We ran r²SCAN, for the best-conducting or the mean polarisation on CaY2S3 [P-3m1] and found that its energy of the lowest plasmon for the best-conducting or the mean polarisation is 2.57 eV.
When ZrVP [I4/mmm] is calculated with r²SCAN, for the best-conducting or the mean polarisation, the energy of the lowest plasmon for the best-conducting or the mean polarisation is 19.87 eV.
We ran r²SCAN, for the best-conducting or the mean polarisation on Ba4Nb7O15 [P4/mmm] (remark: above a zero of ε1 at 1.46 eV that is too damped to count) and found that its energy of the lowest plasmon for the best-conducting or the mean polarisation is 13.45 eV.
When Zr4CN3 [R-3m] is calculated with r²SCAN, for the best-conducting or the mean polarisation (remark: above a zero of ε1 at 2.61 eV that is too damped to count), the energy of the lowest plasmon for the best-conducting or the mean polarisation is 15.23 eV.
When SrNiIn4 [Cmcm] is calculated with r²SCAN+rVV10, for the best-conducting or the mean polarisation, the energy of the lowest plasmon for the best-conducting or the mean polarisation is 11.67 eV.
We ran r²SCAN+rVV10, for the best-conducting or the mean polarisation on Hg2Ta3S6 [Amm2] and found that its energy of the lowest plasmon for the best-conducting or the mean polarisation is 1.83 eV.
When Li3BaHg2 [P6/mmm] (wavelength: 555, thickness: 10) is calculated with PBEsol, for the best-conducting or the mean polarisation, the energy of the lowest plasmon for the best-conducting or the mean polarisation is 4.14 eV.
We ran r²SCAN, for the best-conducting or the mean polarisation on CaMgPd2 [Fm-3m] and found that its energy of the lowest plasmon for the best-conducting or the mean polarisation is 10.95 eV.